DFT results

Q: What does r2SCAN give for Pd₆ZrTe in #123?
A: The imaginary dielectric function ε2 (interband only) at 3 eV is 15 and the imaginary dielectric function ε2 (interband only) at 5 eV is 9.0.

Q: What does r2SCAN give for SrAg2Ge2 in I4/mmm?
A: The occupation n_4d per Ag atom is 9.8, the occupied Ag 4d band center relative to the Fermi level is -5.04 eV, the occupation n_4s per Ge atom is 1.6, the occupied Ge 4s band center relative to the Fermi level is -8.59 eV, the occupation n_4p per Ge atom is 3.4 and the occupied Ge 4p band center relative to the Fermi level is -2.65 eV.

Q: What does r2SCAN+U give for YCrW2O8 in P2/c?
A: The saturation magnetisation μ_0M_s is 0.41 T.

Task: estimate the r2SCAN result for TmPd2Si in Pnma (remark: metallic, and in good metals electrons carry most of the heat).
Answer: K/G 2.56, P-wave velocity VP 4.66 km/s, vt 2.36 km/s, mean acoustic wave velocity 2.65 km/s, characteristic Debye temperature Θ 307 K and amorphous limit of the lattice thermal conductivity 0.79 W/(m K)

Task: estimate the r2SCAN result for AuIr₂Nb₂ in #127.
Answer: L* value 78, colour parameter a* 0.00, colour coordinate b* 0.00 and C* 1

Task: estimate the r2SCAN result for RhScY in #189.
Answer: Vzz at the Y nucleus 3.07 ×10²¹ V/m², (Vxx − Vyy)/Vzz at the Y site 0.78, Vzz at the Sc nucleus 1.09 ×10²¹ V/m², (Vxx − Vyy)/Vzz at the Sc site 0.67, absolute value of eQV_zz/h at the scandium nucleus 5.81 MHz and highest NQR transition frequency for Sc 1.19 MHz

Task: estimate the r2SCAN result for ZnPd₂Ti₃ in #47.
Answer: occupation n_3d per Ti atom 2.9, occupied Ti 3d band center relative to the Fermi level -1.63 eV, occupation n_4d per Pd atom 9.2, occupied Pd 4d band center relative to the Fermi level -3.80 eV, occupation n_3d per Zn atom 9.9 and occupied Zn 3d band center relative to the Fermi level -7.27 eV

Q: What does r2SCAN give for IrZnCa₂O₆ in #12?
A: The magnitude of the spin contribution to the iridium magnetic moment in the presence of SOC is 1.06 μ_B and the magnitude of the spin contribution to the oxygen magnetic moment in the presence of SOC is 0.16 μ_B.